transition-state theory on HSE06-D3(BJ)//r²SCAN+rVV10 predicts that the reaction F* + H* → HF(g) (recombinative desorption) at facing atoms of two dimer rows (Ge-F and Sn-H) on otherwise clean Ge(001)-2×1 (2.56 nm² cell) (remark: r2SCAN+rVV10 missed its lab check on barriers) has a log10 of the rate constant in s⁻¹ at 300 °C of 0.3, a log10 of the rate constant in s⁻¹ at 400 °C of 2.3 and a log10 of the rate constant in s⁻¹ at 500 °C of 3.7. transition-state theory on r²SCAN+rVV10 gives the etch step (*O)SiF3 + HF(g) + NH3(g) → *OH + NH3(g) + SiF4(g) (HF breaking the last Si-O back bond, with NH3 as the proton's relay; once the site has reacted with 1 HF) on hydroxylated α-quartz SiO2(0001) surface with a geminal silanol density of 9.7 OH/nm² (1.44 nm² cell) (remark: this method missed its lab check on barriers; a barrierless path may exist; a lower path may exist; the products lie above the transition state) a log10 of the first-order rate constant in s⁻¹ for barrier crossing from an intermediate at 25 °C of -8.0, a log10 of the first-order rate constant in s⁻¹ for barrier crossing from an intermediate at 250 °C of 1.5 and a log10 of the first-order rate constant in s⁻¹ for barrier crossing from an intermediate at 600 °C of 6.5. transition-state theory on r²SCAN+rVV10 predicts that the ligand transfer F* + SiBr4 → Br* + SiFBr3, which hands Br to a top In atom (originally bonded to 3 O and 3 F) on fluorinated bixbyite In2O3(111), with 3.4 F per nm² (1.78 nm² cell) (remark: this method missed its lab check on barriers; a higher saddle may lie on the way; a lower path may exist; the barrier may be largely the molecule's release from another site; the reagent may bind far more strongly at the surface's O) has a log10 of the surface reaction rate constant in s⁻¹ at 150 °C, from the adsorbed state of -0.6, a log10 of the surface reaction rate constant in s⁻¹ at 250 °C, from the adsorbed state of 2.0 and a log10 of the surface reaction rate constant in s⁻¹ at 350 °C, from the adsorbed state of 3.8. transition-state theory on r²SCAN+rVV10 predicts that the etch step (*N)3Si(NH2) + HF(g) + NH3(g) → (*N)3SiF + NH3(g) + NH3(g) (HF replacing NH2, with NH3 as the proton's relay) on β-Si3N4(10-10) with surface group densities of 4.5 nm⁻² for NH2 and 4.5 nm⁻² for NH (1.32 nm² cell) (remark: this method missed its lab check on barriers) has a log10 k (k in s⁻¹, reaction from the adsorbed state, 25 °C) of 0.2, a log10 k (k in s⁻¹, reaction from the adsorbed state, 250 °C) of 6.2 and a log10 k (k in s⁻¹, reaction from the adsorbed state, 600 °C) of 9.5. transition-state theory on HSE06-D3(BJ)//r²SCAN+rVV10 with a ωB97M-V cluster correction gives the etch step (*Ge)(*GeH)(*Si)Si(OH) + H2O(g) + H2O(g) → (*Ge)(*Si)Si(OH)2 + *GeH2 + H2O(g) (H2O breaking the Si-Ge dimer bond, with a second H2O as the proton's relay) on Si0.5Ge0.5(100), with OH on each dimer's Si and H on its Ge, on alternate sides of the row (at the Si that starts bonded to O at 1.66, Si at 2.36, Ge at 2.40 and Ge at 2.46 Å, whose 2.46 Å bond breaks, 1.22 nm² cell) (remark: r2SCAN+rVV10 missed its lab check on barriers; a higher saddle may lie on the way; one random arrangement of the alloy) a log10 k (k in s⁻¹, reaction from the adsorbed state, 25 °C) of -7.4 and a log10 k (k in s⁻¹, reaction from the adsorbed state, 250 °C) of 0.4. transition-state theory on HSE06-D3(BJ)//r²SCAN+rVV10 predicts that the reaction AsH2C(CH3)3(g) → AsHC(CH3)3* + H* (dissociative adsorption; AsHC(CH3)3 goes to the In atom and H to the As atom) at a threefold atom at the trench's edge and the dimer atom that it bears (bare In and bare As) on bare InAs(001)-β2(2×4) (2.96 nm² cell) (remark: r2SCAN+rVV10 missed its lab check on barriers) has a log10 of the surface reaction rate constant in s⁻¹, starting from the adsorbed state, at 400 °C of 4.5, a log10 of the surface reaction rate constant in s⁻¹, starting from the adsorbed state, at 550 °C of 6.1 and a log10 of the surface reaction rate constant in s⁻¹, starting from the adsorbed state, at 700 °C of 7.1. transition-state theory on rev-vdW-DF2//r²SCAN+rVV10 gives the reaction Ga(C2H5)2* → GaC2H5* + H* + C2H4(g) (β-hydride elimination; the group's β H atom goes to a surface Ga atom that is three or more bonds from its site) at two bonded surface atoms (Ga-H and P-Ga(C2H5)2) on (110)-oriented GaP surface, otherwise free of adsorbates (1.25 nm² cell) (remark: not checked against measurements; the products lie above the transition state) a log₁₀(k/s⁻¹) for barrier crossing at 400 °C of 4.4, a log₁₀(k/s⁻¹) for barrier crossing at 550 °C of 5.9 and a log₁₀(k/s⁻¹) for barrier crossing at 700 °C of 6.9. transition-state theory on r²SCAN+rVV10 gives the reaction O-H* + AlMe3 → O-AlMe2* + CH4 (first ligand exchange) on hydroxylated monoclinic HfO2(-111), with 2.3 terminal OH, 2.3 bridging OH and 2.3 H2O per nm² (1.31 nm² cell) (remark: this method missed its lab check on barriers; other bonds change too) a log10 of the surface reaction rate constant in s⁻¹, starting from the adsorbed state, at 100 °C of 7.6, a log10 of the surface reaction rate constant in s⁻¹, starting from the adsorbed state, at 200 °C of 8.8, a log10 of the surface reaction rate constant in s⁻¹, starting from the adsorbed state, at 300 °C of 9.6 and a log10 of the surface reaction rate constant in s⁻¹, starting from the adsorbed state, at 400 °C of 10.2. transition-state theory on ωB97M-V//r²SCAN+rVV10 gives the reaction O-H* + SnBr4 → O-SnBr3* + HBr (first ligand exchange) on hydroxylated rutile SnO2 (110) surface with terminal and bridging OH densities of 4.7 and 4.7 nm⁻² respectively (1.29 nm² cell) (remark: r2SCAN+rVV10 missed its lab check on barriers; a lower path may exist; sensitive to the slab's thickness) a log10 of the surface reaction rate constant in s⁻¹, starting from the adsorbed state, at 300 °C of 3.9 and a log10 of the surface reaction rate constant in s⁻¹, starting from the adsorbed state, at 400 °C of 5.2. transition-state theory on r²SCAN+rVV10 gives the etch step *TaF3 + *F → TaF4(g) (the Ta is an adatom, and takes F from the terrace) on Ta(110) with a terrace F density of 0.8 per nm² (1.23 nm² cell) (remark: not checked against measurements; a higher saddle may lie on the way; its electronic state is in doubt; the products lie above the transition state) a log10 of the rate constant for crossing the barrier (in s⁻¹) at 25 °C of 4.4, a log10 of the rate constant for crossing the barrier (in s⁻¹) at 250 °C of 7.9 and a log10 of the rate constant for crossing the barrier (in s⁻¹) at 600 °C of 9.8. transition-state theory on r²SCAN+rVV10 predicts that the reaction PH2* → PH* + H* (decomposition of an adsorbed fragment; the group's H moves to a surface Sb atom that is three or more bonds from its site, and its P atom bonds to a surface Ga atom that is two bonds from its site) at two bonded surface atoms (Ga-PH2 and Sb-H) on otherwise clean (110)-oriented GaSb surface (1.58 nm² cell) (remark: this method missed its lab check on barriers; the surface rearranged as it relaxed) has a log10 of the rate constant in s⁻¹ at 400 °C of -0.8, a log10 of the rate constant in s⁻¹ at 550 °C of 1.5 and a log10 of the rate constant in s⁻¹ at 700 °C of 3.1. transition-state theory on HSE06-D3(BJ)//r²SCAN+rVV10 predicts that the reaction CH3* + H* → CH4(g) (recombinative desorption) at two bonded surface atoms (In-CH3 and N-H) on otherwise clean GaN(10-10) (1.32 nm² cell) (remark: r2SCAN+rVV10 missed its lab check on barriers) has a log10 of the rate constant in s⁻¹ at 700 °C of -0.5, a log10 of the rate constant in s⁻¹ at 900 °C of 1.8 and a log10 of the rate constant in s⁻¹ at 1100 °C of 3.4. transition-state theory on rev-vdW-DF2//r²SCAN+rVV10 gives the reaction SiHMe3 → SiMe3* + H* (dissociative adsorption) on Al(111) clean surface (1.10 nm² cell) (remark: r2SCAN+rVV10 missed its lab check on barriers) a log10 of the surface reaction rate constant in s⁻¹, starting from the adsorbed state, at 300 °C of 6.3 and a log10 of the surface reaction rate constant in s⁻¹, starting from the adsorbed state, at 400 °C of 7.2. transition-state theory on rev-vdW-DF2//r²SCAN+rVV10 gives the reaction Ge-H* + AlCl3 → Ge-AlCl2* + HCl (ligand exchange on a hydrogen-ended surface) on Ge(100)-(2×1), with one H on each dimer atom (1.28 nm² cell) (remark: not checked against measurements; a higher saddle may lie on the way; other bonds change too; the products lie above the transition state) a log10 of the surface reaction rate constant in s⁻¹, starting from the adsorbed state, at 300 °C of 3.0 and a log10 of the surface reaction rate constant in s⁻¹, starting from the adsorbed state, at 400 °C of 4.5. transition-state theory on HSE06-D3(BJ)//r²SCAN+rVV10 gives the reaction B(C2H5)3(g) → B(C2H5)2* + C2H5* (dissociative adsorption; B(C2H5)2 goes to the N atom and C2H5 to the Ga atom) at two top atoms that face each other across a trough (bare Ga and bare N) on clean GaN (10-10) (1.32 nm² cell) (remark: r2SCAN+rVV10 missed its lab check on barriers) a log10 of the surface reaction rate constant in s⁻¹, starting from the adsorbed state, at 700 °C of 10.4, a log10 of the surface reaction rate constant in s⁻¹, starting from the adsorbed state, at 900 °C of 10.9 and a log10 of the surface reaction rate constant in s⁻¹, starting from the adsorbed state, at 1100 °C of 11.2. transition-state theory on RPBE//r²SCAN+rVV10 gives the etch step (*Si)GeF3 → *SiF + GeF2(g) (GeF2 leaving) on slab of Si(111) whose top-layer atoms are each capped with one H (1.15 nm² cell) (remark: r2SCAN+rVV10 missed its lab check on barriers) a log10(k/s⁻¹) for barrier crossing at 25 °C of -3.9, a log10(k/s⁻¹) for barrier crossing at 250 °C of 3.4 and a log10(k/s⁻¹) for barrier crossing at 600 °C of 7.3. transition-state theory on HSE06-D3(BJ)//r²SCAN+rVV10 gives the reaction O-H* + ZnEt2 → O-ZnEt* + C2H6 (first ligand exchange) on AlN(10-10) surface with one OH bonded to each topmost Al atom and one H to each topmost N atom (0.93 nm² cell) (remark: r2SCAN+rVV10 missed its lab check on barriers) a base-10 logarithm of the forward reaction rate constant (s⁻¹) from the adsorbed complex at 100 °C of 4.6, a base-10 logarithm of the forward reaction rate constant (s⁻¹) from the adsorbed complex at 200 °C of 6.5, a base-10 logarithm of the forward reaction rate constant (s⁻¹) from the adsorbed complex at 300 °C of 7.7 and a base-10 logarithm of the forward reaction rate constant (s⁻¹) from the adsorbed complex at 400 °C of 8.6. transition-state theory on HSE06-D3(BJ)//r²SCAN+rVV10 predicts that the reaction SiH2Cl* + H* → SiH2* + HCl(g) (elimination from an adsorbed fragment; the group's Cl leaves with the other site's H, and its Si atom bonds to that site) at an atom of a step's edge and a top atom bonded to it (C-SiH2Cl and Si-H) on otherwise hydrogen-terminated 4H-SiC(0001) surface with steps one bilayer high (2.62 nm² cell) (remark: not checked against measurements; the reference surface relaxed to a lower form) has a log10 of the rate constant in s⁻¹ at 1100 °C of 3.9, a log10 of the rate constant in s⁻¹ at 1350 °C of 5.5 and a log10 of the rate constant in s⁻¹ at 1600 °C of 6.7. transition-state theory on r²SCAN+rVV10 gives the etch step *Ru + *F → RuF(g) (the Ru is an adatom, and takes F from the terrace) on RuAl(110) with 1.0 F per nm² on its terrace (1.00 nm² cell) (remark: not checked against measurements; r2SCAN+rVV10's magnetism here may be an artefact; the products lie above the transition state) a log10 of the rate constant for crossing the barrier (in s⁻¹) at 25 °C of 6.8, a log10 of the rate constant for crossing the barrier (in s⁻¹) at 250 °C of 9.3 and a log10 of the rate constant for crossing the barrier (in s⁻¹) at 600 °C of 10.6.